Formula; System; Functional; Remark; Initial-state N 1s binding-energy shift caused by the defect (one atom 3.5 Å from the defect's centre) [eV]; Initial-state N 1s binding-energy shift caused by the defect (one atom 3.6 Å from the defect's centre) [eV]; Initial-state Ga 2p binding-energy shift caused by the defect (one atom 3.6 Å from the defect's centre) [eV]; Initial-state O 1s binding-energy shift caused by the defect (one atom 3.6 Å from the defect's centre) [eV]
SiO2 on the polar faces of GaN; "interstitial H (charge +1; 2.4 Å into the amorphous SiO2 from the interface at the N face (000-1) of GaN; nearest its centre are H at 0.0 Å, O at 1.0 Å and O at 1.4 Å) in a stack"; PBEsol on HSE06 geometries; "atoms' shifts narrowly missed their lab check; one small model of the interface"; 0.68; 0.67; 0.59; 0.59